DFT results

compound	space group	system	functional	remark	result
AgCu3Ni2Sn2	R-3m	(11-20) surface, 10.7 Å film	HSE06	-	density of states within about 0.2 eV of the Fermi level 0.303 states/eV per atom
Mg2ZrNi9	R-3m	-	PBEsol	-	lattice constant a 4.709 Å; lattice constant c 23.36 Å
LaYIrGa	Amm2	(010) surface, 8.3 Å film	BLYP	doubtful: it includes the strain energy of another functional's geometry	surface energy 0.78 J/m2
MoCr (010) surface	Cmmm	thickness t = 6.4 Å	PBEsol	doubtful	computed band gap 0.00 eV
Sr2SnO2S2 (010) surface	C2/m	thickness t = 3.8 Å	r2SCAN	-	electron affinity 3.13 eV
TaWMo2 (100) surface	Immm	thickness t = 11.1 Å	HSE06	-	density of states within about 0.2 eV of the Fermi level 0.542 states/eV per atom
CaTi2Ir3	P4/mmm	-	OFR2	-	density of states within about 0.2 eV of the Fermi level 0.523 states/eV per atom
monoclinic iron(III) arsenate (001) surface	P21/c	thickness t = 11.0 Å	PBEsol	not the ground state	electron affinity 5.71 eV
Sr9Sn3O2	P-3m1	substitutional Bi on the Sn site (site 2 of 2), 1/6 substitution	r2SCAN	-	computed gap between filled and empty levels 0.000 eV
Cs5CuO2Te	P4/mmm	neutral Cu vacancy, 36-atom supercell, referenced to the pure elements	MACE-MPA-0+D3(BJ) (machine-learned potential)	-	formation energy 1.41 eV
Pt8AgPd3Ge4	Cm	-	PBEsol	-	density of states within about 0.4 eV of the Fermi level 0.336 states/eV per atom; energy of mixing from Pt2PdGe and Pt2AgGe in the C2/m structure 1.360 meV/atom
K2HgGeSe4 (100) surface	I-42m	thickness t = 4.0 Å	vdW-DF3-opt1	doubtful: it includes the strain energy of another functional's geometry	surface energy 0.34 J/m2
Y2Sc3InN6	Pmm2	neutral Y vacancy (site 1 of 2), 24-site supercell	r2SCAN	-	mean outward shift of the defect site's first shell of neighbours 0.109 Å; largest shift of a host atom 0.133 Å
Ce2Pd2Pb	P4/mbm	(100) surface, 7.8 Å film	HSE06	doubtful: it includes the strain energy of another functional's geometry	surface energy 1.25 J/m2
MnGa2S3Te	P1	neutral Ga on the Te site, 35-site supercell	r²SCAN+rVV10	-	computed widest gap near the Fermi level 0.987 eV; computed gap between filled and empty levels 0.987 eV
ordered ZnTe0.75Se0.25	R-3m	-	LDA	-	hole mass (harmonic mean over directions) 0.361 m_e